Computed values

formula, symmetry, case, theory, electron affinity [eV]
Au2O3, Fdd2, "(010) surface, 6.4 Å film", DFT (PBE), 6.34